Simulation summary

According to PBEsol, the Tl$_{5}$Br$_{4}$I(100) surface (C2/m) (6.8-Å-thick slab) has a surface energy of 0.20 J/m². According to r²SCAN, the (110) surface of MnRhCoZn intermetallic (F-43m) (6.1-Å-thick slab) (remark: doubtful) has a work function of 4.53 eV. At the r2SCAN+rVV10 level, BaAuNiSn2 (P4/nmm) shows a calculated band gap of 0.00 eV. According to HSE06+D3(BJ), W$_{2}$SSe$_{3}$ (Pmm2) has a calculated widest gap near the Fermi level of 1.343 eV and a calculated gap between filled and empty levels of 1.343 eV. According to MS-PBEl, the (110) surface of Ca$_{2}$Pd$_{3}$ intermetallic (Cmce) (7.0-Å-thick slab) has a work function of 3.47 eV. According to PBEsol, the ThCuPO(100) surface (P4/nmm) (11.6-Å-thick slab) has a work function of 3.36 eV. At the HLE16 level, the (001) surface of FrAlPo2 (C2/c) (12.3 Å film) shows an ionization potential of 5.45 eV. At the r²SCAN level, the (110) surface of Ti$_{2}$CrRh intermetallic (P4/mmm) (4.2-Å-thick slab) shows a surface energy of 2.42 J/m². According to LDA, a neutral Sc vacancy in Sc2C (R-3m) (36-atom cell, Sc-rich) (remark: doubtful: it includes the strain energy of another functional's geometry) has a defect formation energy of 4.16 eV. According to r²SCAN, the (010) surface of tin selenide (SnSe$_{3}$) (P2$_{1}$/m) (8.2-Å-thick slab) has a calculated smallest direct gap of 0.484 eV. At the PBEsol level, Ru$_{3}$RhPt$_{2}$ intermetallic (P3m1) shows an elastic constant C33 of 515.3 GPa, an elastic constant C44 of 60.33 GPa, a Poisson's ratio (Hill average) of 0.340, a longitudinal speed of sound in a polycrystal of 5.401 km/s, a transverse speed of sound in a polycrystal of 2.662 km/s and an elastic Debye temperature of 369.5 K. At the r2SCAN+rVV10 level, the (11-20) surface of zinc hafnium nitride (ZnHfN$_{2}$) (P3m1) (6.5-Å-thick slab) shows a calculated smallest direct gap of 2.428 eV.